{"formula": "formation of SiH2I* and H* from adsorbed SiH3I on (010)-oriented ScSi with Sc/Si surface termination (Miller indices for c < a < b)", "xc": "rev-vdW-DF2", "remark": "not checked against measurements; a pose with a barely broken bond is lower; a bond is so stretched that an adsorbate may be little more than its pieces", "reaction energy at infinite separation of the adsorbed species [eV]": -0.60}
{"formula": "bare W(110)", "case": "reaction TiCl2* → TiCl* + Cl* (further dissociation; following TiCl4 → TiCl3* + Cl* and then TiCl3* → TiCl2* + Cl*; the grafted Ti is bonded to four W of the surface), 1.13 nm² cell", "xc": "RPBE//r2SCAN+rVV10", "remark": "not checked against measurements", "reaction energy [eV]": 0.78, "best-site reaction energy to the product, among the sites sampled [eV]": 0.59}
{"formula": "amorphous ZrSiO4", "case": "reaction Si-O + NH3 → Si-NH2 + H-O of one molecule with one Si-O bond, at one 1.67 Å bond picked for a low transition state, with the attacked Si bonded to 4 O, and the leaving O to 1 Si and 2 Zr at angles of 98° and 105° to the bond", "xc": "r2SCAN on r2SCAN+rVV10 geometries", "remark": "the same calculation in r2SCAN+rVV10 missed its lab check on reaction energies; a learned potential made the glass; other bonds change too; the search is unsure in glasses with a metal", "ΔE_rxn (vs. free molecule + empty glass, negative = favourable) [eV]": -0.55}
{"formula": "vitreous GeS2", "case": "reaction Ge-S + NH3 → Ge-NH2 + H-S of one molecule with one Ge-S bond, site-averaged over 3 representative bonds", "xc": "r2SCAN on r2SCAN+rVV10 geometries", "remark": "the same calculation in r2SCAN+rVV10 missed its lab check on reaction energies; a learned potential made the glass", "ΔE_rxn (vs. free molecule + empty glass, negative = favourable) [eV]": 0.84}
{"formula": "H transfer to the surface (H2O* → OH* + H*) on the Si-terminated (112) slab of tetragonal WSi2 with a preadsorbed O layer of 14.5 atoms nm⁻²", "case": "slab area 1.24 × 10⁻¹⁴ cm² per cell", "xc": "r2SCAN+rVV10//rev-vdW-DF2", "remark": "not checked against measurements; the surface itself rearranges; the layer rearranges into a higher form than its reference, and a lower one may exist; the layer rearranges into a lower form than its reference; the layer has a lower arrangement that the search missed; may include a further rebuilding of the surface", "reaction energy at infinite separation of the adsorbed species [eV]": -1.23}
{"formula": "elementary step O3* → O2* + O* on EtCp-covered Ir(111) (1.2 EtCp nm⁻²)", "case": "slab area 1.61 × 10⁻¹⁴ cm² per cell", "xc": "RPBE//rev-vdW-DF2", "remark": "not checked against measurements; an adsorbed state may be short-lived; it may split as it lands", "reaction energy at infinite separation of the adsorbed species [eV]": -1.93}
{"formula": "LaF3(0001)", "case": "ligand transfer F* + MoO2Cl2 → Cl* + MoO2FCl, which hands Cl to a top La atom (originally bonded to 9 F), periodic surface cell, 1.33 nm² in area", "xc": "ωB97M-V//r2SCAN+rVV10", "remark": "not checked against measurements; other bonds change too", "reaction energy from the strongest-bound state located to the separated products [eV]": 1.45}
{"formula": "reaction Cu(hfac)(cod)* → Cu(CF3C(O)CC(CF3)O)(cod)* + H* on Al/Cu-terminated η2-CuAl(001) (axes b < c < a)", "case": "cod: 1,5-cyclooctadiene, hfac: hexafluoroacetylacetonate", "xc": "r2SCAN+rVV10//rev-vdW-DF2", "remark": "this method puts whole depositions too far uphill; an adsorbed state has a lower form, perhaps behind a barrier", "reaction energy at infinite separation of the adsorbed species [eV]": 0.95}
{"formula": "elementary step Rh(hfac)* → Rh(CF3C(O)CC(CF3)O)* + H* on the Rh(100) surface", "case": "hfac: hexafluoroacetylacetonate", "xc": "optB88-vdW//rev-vdW-DF2", "remark": "this method puts whole depositions too far uphill; a bond is so stretched that an adsorbate may be little more than its pieces; a ligand is bound by another atom than usual", "reaction energy at infinite separation of the adsorbed species [eV]": -0.06}
{"formula": "LiF(100)", "case": "ligand transfer F* + SiI(CH3)3 → I* + SiF(CH3)3, which hands I to a top Li atom (originally bonded to 5 F), periodic surface cell, 1.18 nm² in area", "xc": "rev-vdW-DF2//r2SCAN+rVV10", "remark": "not checked against measurements; the product has a lower form", "energy of reaction between the separated reactants and the separated products [eV]": 1.18, "energy of the desorbed gaseous product relative to its adsorbed state [eV]": 0.95}
{"formula": "reaction Mo(N(CH3)2)4* + H* → Mo(N(CH3)2)3* + HN(CH3)2* on Si-terminated hexagonal MoSi2(10-11)", "xc": "RPBE//rev-vdW-DF2", "remark": "this method puts whole depositions too far uphill", "reaction energy at infinite separation of the adsorbed species [eV]": -1.50}
{"formula": "the reaction Ru(C2H5)Cp(CO)2* → Ru(C2H4)Cp(CO)2* + H* on Ru(10-11)", "xc": "r2SCAN+rVV10//rev-vdW-DF2", "remark": "this method puts whole depositions too far uphill; a ligand is bound by another atom than usual; an adsorbate's ring lies on the surface, and has nearly left its metal", "reaction energy at infinite separation of the adsorbed species [eV]": -1.82}
{"formula": "SiHBr2_ads → SiBr2_ads + H_ads on silicon-terminated Mo5Si3(110)", "xc": "optB88-vdW//rev-vdW-DF2", "remark": "not checked against measurements", "reaction energy at infinite separation of the adsorbed species [eV]": -0.14}
{"formula": "elementary step SiH2I2* → SiH2I* + I* on the Si-terminated (10-12) surface of TaSi2 at a preadsorbed Si coverage of 11.8 nm⁻²", "case": "slab area 1.53 × 10⁻¹⁴ cm² per cell", "xc": "r2SCAN+rVV10//rev-vdW-DF2", "remark": "not checked against measurements", "reaction energy at infinite separation of the adsorbed species [eV]": -1.43}
{"formula": "reaction Ru(Me-amd)* → Ru(CH3NC(CH3)NCH2)* + H* on Al/Ru-terminated RuAl(110)", "case": "Me-amd: N,N'-dimethylacetamidinate", "xc": "rev-vdW-DF2", "remark": "this method puts whole depositions too far uphill", "reaction energy at infinite separation of the adsorbed species [eV]": -0.43}
{"formula": "otherwise H-covered Si(110)", "case": "reaction BH3(g) → BH2* + H* (dissociative adsorption) at two top atoms that face each other across a trough (bare Si and bare Si), 1.25 nm² cell", "xc": "HSE06-D3(BJ)//r2SCAN+rVV10", "remark": "not checked against measurements", "reaction energy relative to the separated reactants [eV]": -2.20}
{"formula": "organosilicate glass (SiCOH) with CH3/Si = 1/3 (Si30C10O55H30 model)", "case": "reaction Si-O + HBr → Si-Br + H-O of one molecule with one Si-O bond, for one representative 1.61 Å Si–O bond, attacked Si coordinated by 4 O, leaving O by 2 Si, Si–O–Si angle 138°", "xc": "rev-vdW-DF2 on r2SCAN+rVV10 geometries", "remark": "the same calculation in r2SCAN+rVV10 missed its lab check on reaction energies; the glass is a bond-switching model", "ΔE_rxn (vs. free molecule + empty glass, negative = favourable) [eV]": 1.22}
{"formula": "amorphous Na2Si2O5", "case": "reaction Si-O + HF → Si-F + H-O of one molecule with one Si-O bond, at one 1.61 Å bond picked as typical, with the attacked Si bonded to 4 O, and the leaving O to 2 Si at an angle of 162° to the bond", "xc": "rev-vdW-DF2 on r2SCAN+rVV10 geometries", "remark": "the same calculation in r2SCAN+rVV10 missed its lab check on reaction energies; a learned potential made the glass; other bonds change too; the search is unsure in glasses with a metal", "ΔE_rxn (vs. free molecule + empty glass, negative = favourable) [eV]": 0.00}
{"formula": "adsorbed SiH2Cl2 → adsorbed SiHCl2 + adsorbed H on Co/Si-terminated CoSi(100) bearing 1.3 iPr-amd ligands per nm²", "case": "1.56 nm² cell, iPr-amd: N,N'-diisopropylacetamidinate", "xc": "optB88-vdW//rev-vdW-DF2", "remark": "not checked against measurements; it may split as it lands", "reaction energy at infinite separation of the adsorbed species [eV]": -0.07}
{"formula": "otherwise clean Ge(001)-2×1", "case": "reaction F* + H* → HF(g) (recombinative desorption) at the two atoms of one dimer (Ge-F and Ge-H), 2.56 nm² cell", "xc": "rev-vdW-DF2//r2SCAN+rVV10", "remark": "not checked against measurements", "reaction energy including product desorption [eV]": 1.24, "pre-desorption reaction energy (to adsorbed products) [eV]": 1.05, "energy needed to release the adsorbed product into the gas phase [eV]": 0.19}
{"formula": "AlH2(acac)* → AlH(acac)* + H* on the Pt(111) surface", "case": "acac: acetylacetonate", "xc": "rev-vdW-DF2", "remark": "this method puts whole depositions too far uphill; a pose with a barely broken bond is lower", "reaction energy at infinite separation of the adsorbed species [eV]": -2.78}
{"formula": "bare InN(000-1)-2×2 surface with In adatoms", "case": "reaction HCl(g) → Cl* + H* (dissociative adsorption; Cl goes to the In adatom and H to the N rest atom) at an adatom and the nearest rest atom (bare In and bare N), slab model with a 1.30 nm² lateral cell", "xc": "RPBE//r2SCAN+rVV10", "remark": "not checked against measurements", "reaction energy relative to the separated reactants [eV]": -3.30}
{"formula": "vitreous Hf2Si2O5N2", "case": "reaction Si-O + HCl → Si-Cl + H-O of one molecule with one Si-O bond, for one 1.58 Å Si–O bond chosen for a low-energy transition state, attacked Si bonded to 4 O, leaving O bonded to 1 Si and 1 Hf with a bond angle of 139°", "xc": "rev-vdW-DF2 on r2SCAN+rVV10 geometries", "remark": "the same calculation in r2SCAN+rVV10 missed its lab check on reaction energies; a learned potential made the glass; other bonds change too; the search is unsure in glasses with a metal; the molecule splits at another bond first; the attacked bond doesn't fully break", "ΔE_rxn (vs. free molecule + empty glass, negative = favourable) [eV]": 0.53}
{"formula": "non-crystalline Si2N2O with functional groups at areal densities of 1.7 nm⁻² (NH2), 3.4 nm⁻² (OH) and 3.4 nm⁻² (NH)", "case": "etch step (*NH)(*O)Si(OH)2 + H2O(g) → (*NH)Si(OH)3 + *OH (H2O breaking the Si-O back bond; once the site has reacted with 1 H2O), Si site, reactant r(Si-O) = 1.62, 1.63, 1.66 Å and r(Si-N) = 1.71 Å, rupture of the 1.66 Å bond, A_cell = 1.18 nm²", "xc": "r2SCAN+rVV10", "remark": "not checked against measurements; its edge-sharing tetrahedra may be unusually reactive; one patch of a glass that a learned potential made; one site of one small amorphous model; the surface is metastable, as it has a lower form", "reaction energy from separated reactants to product [eV]": 0.12}
{"formula": "reaction AlH(Me-amd)* → AlH* + Me-amd* on Al-terminated NiAl(100)", "case": "Me-amd: N,N'-dimethylacetamidinate", "xc": "rev-vdW-DF2", "remark": "this method puts whole depositions too far uphill", "reaction energy at infinite separation of the adsorbed species [eV]": -0.22}
{"formula": "forward step from cyclo[CH2CH2CHCHCH2CHCHCH]* to cyclo[CH2CHCHCH2CHCHCHCH]* + H* on the Al/Cu-terminated (101) surface of θ-CuAl2", "xc": "r2SCAN+rVV10//rev-vdW-DF2", "remark": "not checked against measurements; the surface itself rearranges", "reaction energy at infinite separation of the adsorbed species [eV]": 0.23}
{"formula": "surface step Rh(CH2CHCH2)(CO)2(ads) → Rh(CH2CHCH2)(CO)(ads) + CO(ads) on Al/Rh-terminated RhAl(110) with a preadsorbed Al(CH3) coverage of 4.0 nm⁻²", "case": "slab area 1.01 × 10⁻¹⁴ cm² per cell", "xc": "rev-vdW-DF2", "remark": "this method puts whole depositions too far uphill; an adsorbed state may be short-lived", "reaction energy at infinite separation of the adsorbed species [eV]": -0.81}
{"formula": "single-silanol-terminated (101) surface of α-cristobalite SiO2 with a hydroxyl density of 4.9 nm⁻²", "case": "etch step (*O)SiCl3 + HCl(g) + H2O(g) → *OH + H2O(g) + SiCl4(g) (HCl breaking the last Si-O back bond, with H2O as the proton's relay; once the site has reacted with 2 HCl), simulation box with 1.63 nm² in-plane area", "xc": "RPBE//r2SCAN+rVV10", "remark": "not checked against measurements", "net energy change from isolated reactants to isolated products [eV]": -0.20, "reaction energy E_rxn (separated reactants to separated products, best of the sites sampled) [eV]": -0.27, "reaction energy from separated reactants to adsorbed products [eV]": -0.32, "energy required to desorb both gaseous products [eV]": 0.12}
{"formula": "Al(iPr-amd)(CH3)2* → Al(CH3)2* + iPr-amd* on Ni2Al3(10-11) (Al-terminated)", "case": "iPr-amd: N,N'-diisopropylacetamidinate", "xc": "r2SCAN+rVV10//rev-vdW-DF2", "remark": "this method puts whole depositions too far uphill", "reaction energy at infinite separation of the adsorbed species [eV]": -0.35}
{"formula": "monolayer MoS2, with one top S in 16 missing", "case": "reaction AlMe3 → AlMe2* + Me* (dissociative adsorption), slab model with a 1.40 nm² lateral cell", "xc": "RPBE//r2SCAN+rVV10", "remark": "not checked against measurements; the path was followed in a higher electronic state", "reaction energy relative to the separated reactants [eV]": 2.20}
{"formula": "ALD surface step CH3OH* + F* → CH3O* + HF* on Mo(321) with 10.8 nm⁻² of preadsorbed F", "case": "slab area 1.11 × 10⁻¹⁴ cm² per cell", "xc": "optB88-vdW//rev-vdW-DF2", "remark": "not checked against measurements", "reaction energy at infinite separation of the adsorbed species [eV]": -0.13}
{"formula": "reaction Hacac* → acac* + H* on Ni/Si-terminated NiSi(010) (axes b < a < c)", "case": "Hacac: acetylacetone (enol), acac: acetylacetonate", "xc": "RPBE//rev-vdW-DF2", "remark": "not checked against measurements", "reaction energy at infinite separation of the adsorbed species [eV]": -1.01}